Calculated properties

trigonal C5 Nb1 Si4 (space group P3m1), Ta-for-Nb substitution (Ta_Nb), sublattice concentration 1/7 by r2SCAN → substitution energy -0.16 eV